DFT results

- trigonal ordered CdSe$_{0.75}$Te$_{0.25}$ (No. 156): DFT (LDA) formation energy from the elements -0.47 eV per atom
- cubic K$_{2}$SeBr$_{6}$ (No. 225): SevenNet-0 (machine-learned potential) formation energy from the elements -1.02 eV per atom
- tetragonal TiMn$_{4}$Al$_{8}$ (No. 139): BLYP formation energy from the elements -0.30 eV per atom
- cubic NaTlGeF$_{6}$ (No. 216): DFT-PBEsol formation energy from the elements -2.47 eV per atom
- tetragonal CoPtMnNi (No. 99): DFT-PBEsol (remark: doubtful: it includes the strain energy of another functional's geometry) formation energy from the elements 0.04 eV per atom
- trigonal KInBr$_{2}$ (No. 164): DFT-PBEsol formation energy from the elements -1.25 eV per atom
- cubic PtInTl (No. 216): DFT (LDA) formation energy from the elements -0.22 eV per atom
- tetragonal AgSi$_{2}$ (No. 140): DFT-PBEsol formation energy from the elements 0.44 eV per atom
- CuAl3 (P4/mmm): PBE+D3(BJ) formation energy from the elements -0.09 eV per atom
- rhombohedral ordered InP$_{0.25}$As$_{0.75}$ (No. 160): DFT-PBEsol formation energy from the elements -0.19 eV per atom
- MgZn5O6 (Cm): DFT-PBE formation energy from the elements -1.64 eV per atom
- Rh2NiCu2Al5 (C2/m): DFT-PBE (remark: doubtful: it includes the strain energy of another functional's geometry) formation energy from the elements -0.57 eV per atom
- tetragonal TaNbCN (No. 123): DFT-PBE formation energy from the elements -0.78 eV per atom
- CoTe2 (P63/mmc): DFT (LDA) (remark: doubtful: it includes the strain energy of another functional's geometry) formation energy from the elements -0.11 eV per atom; vs experimental value: CoTe2 (Pnnm): formation enthalpy = -19.5 kcal/mol (measured at 603-723 K, corrected to 298 K with estimated heat capacity change, emf cell)
- tetragonal BaPbZr$_{2}$O$_{6}$ (No. 123): WC (remark: doubtful: it includes the strain energy of another functional's geometry) formation energy from the elements -2.94 eV per atom
- monoclinic ordered Ga$_{0.5}$Al$_{0.5}$P (No. 8): PET-MAD-S 1.6 (machine-learned potential) formation energy from the elements -0.62 eV per atom
- orthorhombic GeTe (No. 72): rVV10 formation energy from the elements 0.06 eV per atom; vs experimental value: GeTe (R3m): formation enthalpy = -7.8 kcal/mol (298 K)
- orthorhombic AlB$_{7}$N$_{8}$ (No. 44): optB88-vdW (remark: doubtful: it includes the strain energy of another functional's geometry) formation energy from the elements -1.18 eV per atom
- tetragonal CoZrP$_{2}$ (No. 129): DFT-PBE formation energy from the elements -0.97 eV per atom
- KHgCl3 (Pm-3m): revPBE+D3(BJ) (remark: doubtful: it includes the strain energy of another functional's geometry) formation energy from the elements -1.27 eV per atom; vs experimental value: KHgCl3 (phase not stated): formation enthalpy = -671.1 kJ/mol
- tetragonal RuNiSi$_{4}$ (No. 123): DFT-PBE (remark: doubtful: it includes the strain energy of another functional's geometry) formation energy from the elements -0.30 eV per atom
- In3P2Sb (P3m1): PBE+D2 (remark: doubtful: it includes the strain energy of another functional's geometry) formation energy from the elements 0.09 eV per atom
- tetragonal ordered K$_{0.4}$Na$_{0.6}$Br (No. 139): DFT-PBE (remark: doubtful: it includes the strain energy of another functional's geometry) formation energy from the elements -1.69 eV per atom
- BeCd3Zn3Se7 (R3m): DFT-PBEsol formation energy from the elements -0.58 eV per atom
- monoclinic RuNiGe$_{2}$ (No. 4): DFT-PBEsol formation energy from the elements -0.33 eV per atom
- CdCrTe2 (R3m): PET-OMat-S (machine-learned potential) formation energy from the elements -0.14 eV per atom
- orthorhombic Nd$_{2}$MnO$_{4}$ (No. 69): DFT-PBEsol formation energy from the elements -2.76 eV per atom
- TiMoTe4 (P2/m): SCAN (remark: doubtful: it includes the strain energy of another functional's geometry) formation energy from the elements -0.38 eV per atom
- Al2TaNbO8 (Pnc2): MACE-MPA-0 (machine-learned potential) formation energy from the elements -3.00 eV per atom
- rhombohedral NaLaTe$_{2}$ (No. 166): DFT-r2SCAN (remark: doubtful: it includes the strain energy of another functional's geometry) formation energy from the elements -1.66 eV per atom
- Ni3Ag3Sn2 (P-4m2): PET-OMat-S (machine-learned potential) formation energy from the elements 0.00 eV per atom
- hexagonal TaReB$_{4}$ (No. 187): r2SCAN+rVV10 (remark: doubtful: it includes the strain energy of another functional's geometry) formation energy from the elements -0.38 eV per atom